Calculated properties

| compound | theory | remark | result |
|---|---|---|---|
| a single Mo adatom on Ru(0001) with Pb in a quarter of its top layer | transition-state theory on RPBE with PBEsol's prefactor | not checked against measurements; the adatom is metastable, as it's lower once it enters or rearranges the surface; the added element's arrangement is assumed; the prefactor is assumed, and may be tenfold off | rate per path of exchange with a surface atom (25 °C) 1.2e-13 s⁻¹; rate per path of exchange with a surface atom (100 °C) 1.7e-08 s⁻¹; rate per path of exchange with a surface atom (250 °C) 0.012 s⁻¹; rate per path of exchange with a surface atom (400 °C) 20 s⁻¹ |
| single adsorbed Cu atom on Cu(100) surface-alloyed with Sn to 25% of the top layer | transition-state theory on RPBE with r2SCAN+rVV10's prefactor | not checked against measurements; the adatom is partly embedded, or the surface buckles under it; probably depends on the cell's size; the added element's arrangement is assumed; the prefactor is assumed, and may be tenfold off | rate per path of exchange with a surface atom (25 °C) 3.6e+06 s⁻¹; rate per path of exchange with a surface atom (100 °C) 6.4e+07 s⁻¹; rate per path of exchange with a surface atom (250 °C) 1.7e+09 s⁻¹; rate per path of exchange with a surface atom (400 °C) 1.1e+10 s⁻¹ |
| single adsorbed Ir atom on Ir(111) surface-alloyed with Ge to 25% of the top layer | transition-state theory on PBEsol with r2SCAN+rVV10's prefactor | not checked against measurements; the adatom is metastable, as it's lower once it enters or rearranges the surface; the adatom is partly embedded, or the surface buckles under it; the added element's arrangement is assumed; the prefactor is assumed, and may be tenfold off | rate per path of exchange with a surface atom (25 °C) 2.7e+09 s⁻¹; rate per path of exchange with a surface atom (100 °C) 1.2e+10 s⁻¹; rate per path of exchange with a surface atom (250 °C) 6.2e+10 s⁻¹; rate per path of exchange with a surface atom (400 °C) 1.6e+11 s⁻¹ |
| single adsorbed Rh atom on Rh(111) surface-alloyed with Ag to 25% of the top layer | transition-state theory on r2SCAN+rVV10 with PBEsol's prefactor | not checked against measurements; functionals disagree on its spin; the slab's magnetism may be an artefact; the added element's arrangement is assumed; the prefactor is assumed, and may be tenfold off | rate per path of exchange with a surface atom (25 °C) 5.8e-11 s⁻¹; rate per path of exchange with a surface atom (100 °C) 2e-06 s⁻¹; rate per path of exchange with a surface atom (250 °C) 0.30 s⁻¹; rate per path of exchange with a surface atom (400 °C) 220 s⁻¹ |
| a single Cu adatom on one layer of pseudomorphic Cu on Mo(110) | transition-state theory on PBEsol with r2SCAN+rVV10's prefactor | not checked against measurements; it's partly embedded in the top layer; the added element's arrangement is assumed; the prefactor is assumed, and may be tenfold off; only a scale, as the barrier is under 3 kT | rate per path of exchange with a surface atom (400 °C) 4.3e+11 s⁻¹ |
| single Pt atom adsorbed on Pt(110) | transition-state theory on PBEsol | the same calculation in r2SCAN+rVV10 missed its lab check on barriers; the prefactor is assumed, and may be tenfold off | rate per path of exchange with a surface atom (25 °C) 0.0041 s⁻¹; rate per path of exchange with a surface atom (100 °C) 3.7 s⁻¹; rate per path of exchange with a surface atom (250 °C) 8800 s⁻¹; rate per path of exchange with a surface atom (400 °C) 650000 s⁻¹ |
| Cu monomer on W(110) with a quarter of the first-layer atoms replaced by Zn | transition-state theory on RPBE with r2SCAN+rVV10's prefactor | not checked against measurements; the added element's arrangement is assumed; the prefactor is assumed, and may be tenfold off | rate per path of exchange with a surface atom (25 °C) 14 s⁻¹; rate per path of exchange with a surface atom (100 °C) 2300 s⁻¹; rate per path of exchange with a surface atom (250 °C) 770000 s⁻¹; rate per path of exchange with a surface atom (400 °C) 1.9e+07 s⁻¹ |
| single W adatom on one pseudomorphic layer of Ti grown on Ta(110) | transition-state theory on RPBE with PBEsol's prefactor | not checked against measurements; the added element's arrangement is assumed; the prefactor is assumed, and may be tenfold off | rate per path of exchange with a surface atom (25 °C) 0.15 s⁻¹; rate per path of exchange with a surface atom (100 °C) 72 s⁻¹; rate per path of exchange with a surface atom (250 °C) 86000 s⁻¹; rate per path of exchange with a surface atom (400 °C) 4.3e+06 s⁻¹ |
| Mo monomer on Co(0001) with a quarter of the first-layer atoms replaced by Ta | transition-state theory on RPBE | not checked against measurements; the added element's arrangement is assumed; the prefactor is assumed, and may be tenfold off | rate per path of exchange with a surface atom (25 °C) 2.9e-14 s⁻¹; rate per path of exchange with a surface atom (100 °C) 5.7e-09 s⁻¹; rate per path of exchange with a surface atom (250 °C) 0.0063 s⁻¹; rate per path of exchange with a surface atom (400 °C) 14 s⁻¹ |
| a single Al adatom on Al(111) with Ta in a quarter of its top layer | transition-state theory on RPBE with r2SCAN+rVV10's prefactor | not checked against measurements; the added element's arrangement is assumed; the prefactor is assumed, and may be tenfold off | rate per path of exchange with a surface atom (25 °C) 580000 s⁻¹; rate per path of exchange with a surface atom (100 °C) 1.2e+07 s⁻¹; rate per path of exchange with a surface atom (250 °C) 3.6e+08 s⁻¹; rate per path of exchange with a surface atom (400 °C) 2.5e+09 s⁻¹ |